DFT results

LDA gives fcc Pt (remark: doubtful) a mean density of states in a window of roughly ±0.4 eV centred on EF of 1.560 states/eV per atom.

PBEsol gives the tungsten molybdenum nitride WMoN₂ in P3m1 a unit-cell parameter a of 2.836 Å and a c-axis length of 11.41 Å.

rSCAN gives an atomically thin sheet of aluminum nitride AlN an ionization energy of 5.6 eV.

revPBE predicts that the titanium oxide TiO₂ in P6₂22 has a ΔHf of -2.9 eV per atom. Experiment gives TiO2 (rutile, P42/mnm) a formation enthalpy of -944 kJ/mol, or -3.2613 eV/atom (298.15 K).

PBE+D3(BJ) predicts that an atomically thin sheet of Ga₂TeSe in P3̄m1 (3 layers) (remark: doubtful) has an E_vac − E_CBM of 4.4 eV.

r2SCAN gives a neutral W_Zr center (site 2 of 3) in zirconium tungsten titanium carbide Zr₃WTiC₅ in R3m (30-atom cell) (remark: doubtful: the cells may differ in a second way, such as a distortion that only some of them made, so their differences needn't come from the stated change) a largest displacement of a host atom of 0.148 Å.

PBEsol gives Li₆SbBi in R3̄m (under -0.5% of biaxial strain in the (0001) plane ({111} on the underlying cubic axes)) a unit-cell parameter a of 4.621 Å and a c-axis length of 22.75 Å.

PBE+D3(BJ) predicts that SnP2S6 in R3 has a volume per atom of 22 Å³/atom.

PET-OMat-S (machine-learned potential) gives the thallium niobium selenide Tl₃NbSe₄ in I4̄3m a volume per atom of 33 Å³/atom.

optB86b-vdW gives a neutral B vacancy (next to 3 N) in B3N2P in P3m1 (24-atom cell, from the pure elements) (remark: doubtful: it includes the strain energy of another functional's geometry) an E_f of 3.0 eV.

PBEsol+D3(BJ) gives the (112̄0) surface plane of potassium bismuth sulfide KBiS₂ in R3̄m (4.2 Å film) an E_vac − E_CBM of 2.0 eV.

PBE predicts that the (1 0 0) surface plane of LuNi₂B₂C in I4/mmm (5.1 Å film) has a mean density of states in a window of roughly ±0.2 eV centred on EF of 0.520 states/eV per atom.